Simulation summary

Compound, Symmetry, System, Method, (0001) out-of-plane strain [%]
ordered Hf0.8Zr0.2S1.8Te0.2, "P3m1, #156", "(0001) biaxial strain, ε = +0.5%", r2SCAN+D3(BJ), -0.204
calcium astatide, "P-3m1, #164", "(0001) biaxial strain, ε = +3%", HSE06+D3, -2.439
Sb4Se3, "R-3m, #166", "(0001) biaxial strain, ε = +1.5%", rev-vdW-DF2, -1.891
Nb3CrC3, R3m, -0.75% biaxial strain in the (0001) plane, DFT-r2SCAN, 0.541
Ba5Ga5Sn, "P-6m2, #187", "(0001) biaxial strain, ε = +2.4%", DFT-r2SCAN, -2.553
Ti2ZrSe2Te4, "P3m1, #156", "(0001) biaxial strain, ε = +1.6%", r2SCAN+rVV10, -1.010
Ta5Cr2, "R-3m, #166", "(0001) biaxial strain, ε = -1.5%", DFT-r2SCAN, 1.548
SnGe3Si10, "R3m, #160", "(0001) biaxial strain, ε = -2%", DFT-r2SCAN, 0.933
Hf2NbMo3, R-3m, -2% biaxial strain in the (0001) plane, DFT-r2SCAN, 1.920
ordered Si0.5Sn0.5, "P3m1, #156", "(0001) biaxial strain, ε = -1.5%", DFT-r2SCAN, 0.604
Hg7Se5Te2, "R3m, #160", "(0001) biaxial strain, ε = +0.75%", DFT-r2SCAN, -0.639
TiSn3SSe7, "P3m1, #156", "(0001) biaxial strain, ε = +0.75%", HSE06+D3, -0.457
ScGe2SbTe5, "P3m1, #156", "(0001) biaxial strain, ε = -2%", r2SCAN+rVV10, 1.481
PtNiF2, "R-3m, #166", "(0001) biaxial strain, ε = +3.6%", r2SCAN+rVV10, -2.208
Ce2O2S, "P-3m1, #164", "(0001) biaxial strain, ε = +1%", DFT-PBEsol, -0.763
SnGe4S3Te2, R3m, +1.6% biaxial strain in the (0001) plane, DFT-r2SCAN, -2.463
corundum-type Mg4Ta2O9, P-3c1, -0.75% biaxial strain in the (0001) plane, DFT-HSE06, 0.452
ordered InSe0.5S0.5, "P-6m2, #187", "(0001) biaxial strain, ε = +2%", r2SCAN+D3(BJ), -1.467
SrLaPt2P2, P-3m1, +1% biaxial strain in the (0001) plane, DFT-r2SCAN, -0.704
La2PdCuO6, R-3, +3% biaxial strain in the (0001) plane, DFT-r2SCAN, -2.851
ZrP2O6H2, "P-3m1, #164", "(0001) biaxial strain, ε = +0.8%", HSE06+D3, -1.201
InGa6N4As3, R3m, +1% biaxial strain in the (0001) plane, DFT-r2SCAN, -0.485
BaZrPd2Sb2, "P-3m1, #164", "(0001) biaxial strain, ε = +1.5%", DFT-r2SCAN, -1.310
Ti7Mo6, R-3m, +1.5% biaxial strain in the (0001) plane, DFT-r2SCAN, -1.494
RuCo3Ni3, "R3m, #160", "(0001) biaxial strain, ε = +2.25%", DFT-r2SCAN, -1.268
PbHg3SSe3, "P3m1, #156", "(0001) biaxial strain, ε = -1.5%", DFT-HSE06, 1.319
Mg2ZnBN3, "P63/mmc, #194", "(0001) biaxial strain, ε = -1.5%", DFT-HSE06, 0.648
rhombohedral LaCuO3, -, "(0001) biaxial strain, ε = -1%", DFT-r2SCAN, 0.866
MgWN2, "P63/mmc, #194", "(0001) biaxial strain, ε = +1%", DFT-HSE06, -0.323
Ti3Re8Al, "P3m1, #156", "(0001) biaxial strain, ε = -3%", DFT-r2SCAN, 3.035
AuCuIn2Bi4, "P3m1, #156", "(0001) biaxial strain, ε = -0.5%", DFT-r2SCAN, 0.613
CeRhIn, "P-62m, #189", "(0001) biaxial strain, ε = +0.75%", DFT-r2SCAN, -0.976